Calculated properties

compound; system; functional; min. d(C–Cu), adsorbate C to surface Cu [Å]
3-hexyne adsorbed on bare Cu(111); undissociated, 0.67 molecules/nm²; vdW-DF2; 2.15